{"compound": "Ca2YAu3 (010)", "space_group": "#65", "system": "22.8 Å film", "method": "PBEsol", "DOS near E_F (about ±0.2 eV) [states/eV per atom]": 0.629}
{"compound": "Co2PtPd (100)", "space_group": "#129", "system": "4.0 Å film", "method": "GAM", "DOS near E_F (about ±0.2 eV) [states/eV per atom]": 1.292, "spin polarization near the Fermi level [%]": -74.39, "largest local magnetic moment (spin contribution) [μB]": 2.186}
{"compound": "Ni5SnAs2", "space_group": "Immm", "system": "(001) surface, 5.6 Å film", "method": "PBEsol", "DOS near E_F (about ±0.2 eV) [states/eV per atom]": 0.869}
{"compound": "Au4Cu (101)", "space_group": "#139", "system": "11.3 Å film", "method": "HSE06", "DOS near E_F (about ±0.2 eV) [states/eV per atom]": 0.278}
{"compound": "Pd4CuSn", "space_group": "C2/m", "system": "(010) surface, 12.9 Å film", "method": "r2SCAN", "remark": "doubtful", "DOS near E_F (about ±0.2 eV) [states/eV per atom]": 0.386}
{"compound": "LaCoPdSb2 (110)", "space_group": "#129", "system": "9.0 Å film", "method": "LDA", "DOS near E_F (about ±0.2 eV) [states/eV per atom]": 0.738}
{"compound": "Y3Ag2In (110)", "space_group": "#123", "system": "7.6 Å film", "method": "HSE06", "DOS near E_F (about ±0.2 eV) [states/eV per atom]": 0.862}
{"compound": "Zr2AsN (110)", "space_group": "#123", "system": "10.1 Å film", "method": "r2SCAN", "DOS near E_F (about ±0.2 eV) [states/eV per atom]": 0.433}